Computed values

Si-CH3-terminated amorphous SiO2 (4.1 groups per nm²), reaction Ru(tmm)(CO)3 → Ru(tmm)(CO)2* + CO (Ru(tmm)(CO)3 = tricarbonyl(trimethylenemethane)ruthenium), 1.45 nm² slab cell, gas phase at 10 Pa / transition-state theory on rev-vdW-DF2//r2SCAN+rVV10 (remark: not checked against measurements; may include the release of crowding strain; one patch of a glass that a learned potential made; the slab may have a lower form) / Arrhenius activation energy of desorption of the gaseous product (250 °C) 0.12 eV / log10 of the rate constant of desorption of the gaseous product in s⁻¹ (250 °C) 12.4